Calculated properties

We ran G0W0 from r2SCAN + r2SCAN relaxation energies on Mn on Li's site in ferroelectric LiNbO3 (space group R3c) (remark: less sure for a partly filled d or f shell; an unsure finite-size correction; the carriers may be the host's own; a charge may not be stable; the host's gap is unsure; a doubtful quasiparticle; not converged with the cell's size; not checked against measurements) and found that its charge-state transition level (+5/+6) referenced to the VBM is 0.47 eV. We ran G0W0 from r2SCAN + r2SCAN relaxation energies on a Nb dopant on a Zn site (Nb(Zn)) in zinc blende ZnS (space group F4̄3m) (remark: less sure for a partly filled d or f shell; an unsure finite-size correction; the host's gap may be too narrow; not converged with the cell's size; not checked against measurements) and found that its charge-state transition level (+2/+3) referenced to the VBM is 0.61 eV. When the Y-Zr pair (Y(Al)–Zr(Al)) in aluminum nitride (AlN) (lowest-energy structure taken separately for each charge) is calculated with HSE06 (remark: not checked against measurements), the charge-state transition level (0/+1) referenced to the VBM is 4.33 eV, the dε(+1/0)/dP, referenced to the VBM is 6 meV/GPa and the rate of change with pressure of EC − ET for the (+1/0) level is 38 meV/GPa. We ran DD-r2SCAN on the As-As pair (As(Ge)–As(Ge)) in germanium (Ge) (lowest-energy structure taken separately for each charge) (remark: the pair may not be bound) and found that its charge-state transition level (+1/+2) referenced to the VBM is 0.13 eV, its dε(+2/+1)/dP, referenced to the VBM is 8 meV/GPa and its rate of change with pressure of EC − ET for the (+2/+1) level is 41 meV/GPa. We ran DD-RSH-CAM on a S dopant on an O site (S(O)) in corundum-type gallium oxide (remark: an unsure finite-size correction; the host's gap may be too wide) and found that its charge-state transition level (+4/+6) referenced to the VBM is 2.33 eV and its charge-state transition level (+4/+6) under the CBM is 3.56 eV. We ran r2SCAN on interstitial Cu (Cuᵢ) in sapphire (alumina) (overall spin moment 0 μB when the defect charge is +1, 1 μB when it is 0) (remark: one charge is never the lowest (negative U); this method missed its lab check) and found that its charge-state transition level (0/+1) referenced to the VBM is 6.81 eV and its donor ionization energy (0/+1) is 0.34 eV. We ran DD-r2SCAN on the F-vacancy pair (F(C)–Vac(C)) in 4H-silicon carbide (C(k) and C(k) sites, total magnetization 0 μ_B (q = +3) and 1 μ_B (q = +2), metastable structure at q = +3) and found that its charge-state transition level (+2/+3) referenced to the VBM is 1.01 eV and its charge-state transition level (+2/+3) under the CBM is 2.50 eV. We ran r2SCAN+rVV10 with HSE06 band edges on interstitial Fe in In3AlAs4 (space group P-43m) (an ordered alloy) (remark: a lower state may be missing; spin-orbit coupling matters here, and is left out; less sure for a partly filled d or f shell) and found that its charge-state transition level (+1/+2) referenced to the VBM is 0.56 eV and its charge-state transition level (+1/+2) under the CBM is 0.48 eV. We ran HSE06 on the N-N pair (N(O)–N(O)) in magnesium oxide (MgO) (lowest-energy structure taken separately for each charge) (remark: not checked against measurements) and found that its charge-state transition level (+2/+3) referenced to the VBM is 1.35 eV, its dε(+3/+2)/dP, referenced to the VBM is -48 meV/GPa and its rate of change with pressure of EC − ET for the (+3/+2) level is 113 meV/GPa. When Li on C's site in C (space group Fd-3m) (net spin 3 μB at charge 0 and 2 μB at charge -1) is calculated with HISS (remark: the spin is unsure; this method missed its lab check), the acceptor ionization energy (−1/0) is 2.77 eV and the charge-state transition level (−1/0) under the CBM is 3.25 eV. When a Ge dopant on an Al site (Ge(Al)) in InAl₃P₄ (space group P4̄3m) (ordered phase of the alloy) is calculated with HSE06 (remark: the host's gap may be too narrow; this method missed its lab check), the charge-state transition level (0/+1) referenced to the VBM is 2.10 eV and the donor ionization energy (0/+1) is 0.30 eV. When a Pt dopant on an Al site (Pt(Al)) in aluminum antimonide (AlSb) is calculated with DD-RSH-CAM (remark: spin-orbit coupling matters here, and is left out; less sure for a partly filled d or f shell), the charge-state transition level (0/+1) referenced to the VBM is 0.31 eV, the donor ionization energy (0/+1) is 1.48 eV, the acceptor ionization energy (−1/0) is 0.69 eV, the charge-state transition level (−1/0) under the CBM is 1.10 eV, the charge-state transition level (−2/−1) referenced to the VBM is 1.25 eV and the charge-state transition level (−2/−1) under the CBM is 0.54 eV.